Computed values

With PBE0-D3(BJ)//ωB97X-D3(BJ), we obtain for SiBr2(NH2)2 + NH3 → SiBr(NH2)3 + HBr (gas-phase protonolysis) a ΔH of reaction at 298 K of 30.0 kJ/mol.